DFT results

compound, symmetry, theory, volume per atom [Å^3/atom]
Pd₂Zn₅, "C2/c, No. 15", DFT-r2SCAN, 14.0
LaY8, Fmm2, DFT-r2SCAN, 34.3